Calculated properties

According to optB88-vdW, BiIn2P (I-42d) (remark: doubtful: it includes the strain energy of another functional's geometry) has a formation energy of -0.1 eV atom⁻¹.